{"formula": "HfF4(100) plus one HfF4 unit", "case": "reaction Hf* + 4 F* + Hhfac(g) → HfF3(hfac)(g) + HF(g) at the added Hf atom (originally bonded to 6 F), 1.52 nm² cell", "xc": "RPBE//r²SCAN+rVV10", "remark": "r2SCAN+rVV10 missed its lab check on which materials etch", "energy change of the overall reaction per etched atom [eV]": 0.08}